{"compound": "a free-standing (011) film of 8 cation layers cut from monoclinic (P21/c) ZrO2", "system": "with 3 H2O taken up on each face per 38 Å² cell", "method": "one-shot HSE06 on r2SCAN+rVV10 orbitals and geometries", "remark": "not checked against measurements; sensitive to the arrangement of H", "ionisation potential shift relative to the clean slab (measured from the bulk valence band maximum, averaged over the two faces) [eV]": -0.31}